Simulation summary

At the r²SCAN ΔSCF on r²SCAN+rVV10 geometries level, a surface Ru atom (bonded to 3 H and 9 Ru, and to C of the adsorbate; 0.3 Å above the adsorbate-free surface's top heavy atom) beside intact adsorbed CF3 on Ru(0001) fully covered with fcc-site H (surface coverage 0.99 nm⁻²) (remark: its lab check passed, but had no case like this; at best metastable, as a reacted form is lower) shows a Ru 3d5/2 binding energy (referenced to the Fermi level, calibrated to one measured line) of 279.94 eV, a Ru 3d5/2 binding energy shift relative to the substrate peak of -0.05 eV, a Ru 3d5/2 CLS in the initial-state approximation, relative to the substrate peak of -0.15 eV and a relaxation contribution to the Ru 3d5/2 chemical shift with respect to the substrate peak of 0.10 eV.